Compound & Space group & Case & Theory & Remark & Result \\
\hline
CdHg4SSe4 & Imm2 & (010) surface, 8.6 Å film & HSE06 & doubtful: it includes the strain energy of another functional's geometry & surface energy σ 0.18 J m⁻² \\
CoSb2F12 & P-1 & sheet, 2 layers & HSE06 & - & largest on-site spin moment 2.747 μ_B \\
Ca1 Mn2 N1 P1 & - & slab model of the (100) surface, ~7 Å thick, indexed on the ordered crystal's axes & HSE12s & - & magnetic moment 1.38 Bohr magnetons per atom \\
monoclinic Sn2 Sr1 Zn2 (010) surface & No. 11 & 9.0 Å thick layer & r2SCAN+SOC & - & E$_{vac}$ − E$_{F}$ 3.85 eV \\
NbPo2H & R3m & sheet, 1 layer & rev-vdW-DF2 & - & theoretical lowest direct bandgap 1.517 eV \\
BaVNiAs2 & I-4m2 & (100) surface, 4.0 Å film & PBEsol & - & magnetic moment 0.20 Bohr magnetons per atom \\
hexagonal F6 K2 Th1 & No. 189 & oxygen substituting for fluorine (OF) (10-fold site), dopant: O, 5.56% & PBEsol & - & total spin magnetic moment of the cell 1 μ_B; largest on-site spin moment 0.836 μ_B \\
CaRuNiSi2 & I-4m2 & - & r²SCAN & - & a-axis lattice constant 3.973 Å; c lattice constant 10.07 Å \\
tetragonal Au1 Ba1 Ni1 Sn2 (100) surface & No. 129 & 9.4 Å thick layer & SCAN+rVV10 & doubtful: it includes the strain energy of another functional's geometry & surface energy σ 0.91 J m⁻² \\
orthorhombic F1 H2 O1 Rb1 (010) surface & No. 62 & 8.3 Å thick layer & HSE06 & - & IP 7.74 eV \\
tetragonal Ga3 In1 (100) surface & No. 139 & 6.1 Å thick layer & HISS & doubtful: it includes the strain energy of another functional's geometry & surface energy σ 0.54 J m⁻² \\
Zr3Mn3Ir3Si2Ge & Imm2 & - & HSE06 & - & average volume per atom 14.4 Å³/atom \\
Pd3 Te1 & - & slab model of the (110) surface, roughly 14 Å in thickness, outermost Pd sites occupied by Zr & PBEsol & doubtful: the cells may differ in a second way, such as a distortion that only some of them made, so their differences needn't come from the stated change & density of states N(E) averaged over approximately E$_{F}$ ± 0.2 eV 0.512 states/eV per atom \\
orthorhombic Mg1 O4 V1 Zn1 & No. 74 & - & HSE06 & doubtful: the cells may differ in a second way, such as a distortion that only some of them made, so their differences needn't come from the stated change & theoretical band gap 2.27 eV \\
cubic C1 Mg2 (111) surface & No. 225 & 9.4 Å thick layer & PBEsol & - & conduction band minimum below the vacuum level 2.38 eV \\
monoclinic As4 Hf1 Ni2 Pd2 Ti1 Zr1 & No. 6 & neutral hafnium vacancy defect (VHf), 44-atom supercell & HSE06 & - & theoretical HOMO-LUMO gap 0.000 eV \\
La2PdSn4 & Pm & - & MACE-MPA-0 (machine-learned potential) & - & average volume per atom 27.5 Å³/atom \\
HfZrVSe6 & R3 & - & HISS & - & theoretical band gap 0.00 eV \\
tetragonal Rh2 Ru1 Zr3 & No. 123 & neutral zirconium vacancy defect (VZr) (next to 8 Rh), relative to the pure elements, supercell of 24 atoms & HSE06 & doubtful: it includes the strain energy of another functional's geometry & formation enthalpy 2.14 eV \\
C40 VSi2 & P6222 & (11-20) surface, 7.5 Å film & HISS & doubtful: it includes the strain energy of another functional's geometry & surface energy σ 2.48 J m⁻² \\
tetragonal Au1 In4 Ti5 & No. 123 & - & HSE06 & - & theoretical band gap 0.00 eV \\
triclinic Ge1 O8 Rb8 Si1 & No. 1 & - & r²SCAN & - & formation energy from the elements -1.98 eV per atom \\
IrCu2Al9 & P4/mmm & neutral Al vacancy (site 1 of 4), 48-atom cell, from the pure elements & r²SCAN & - & formation enthalpy 0.44 eV \\
orthorhombic La1 Pd3 Sn1 & No. 74 & - & PET-MAD-S 1.6 (machine-learned potential) & - & average volume per atom 20.7 Å³/atom \\